At the a mean-field microkinetic model on optB88-vdW//rev-vdW-DF2 (worse than guessing on published processes) level, Rh-on-Rh(111) thermal ALD (pulse sequence: Rh(acac)3, O2, NH3) (doses: 10 Pa for 2 s then 100 Pa for 10 s then 100 Pa for 10 s, with 5 s purges, acac: acetylacetonate) (remark: this model missed its lab check; the model has no sink for the precursor's carbon, so any that stays limits growth; self-limited growth) shows a net Rh growth per cycle (200 °C) of 0.97 atoms/nm², a net Rh growth per cycle (300 °C) of 0.92 atoms/nm² and a net Rh growth per cycle (400 °C) of 0.90 atoms/nm².